Sc6InS4 in P21/m, neutral scandium monovacancy (3-fold site), 44-atom supercell by BEEF-vdW → average DOS within approximately ±0.4 eV of the Fermi level 0.602 states/eV per atom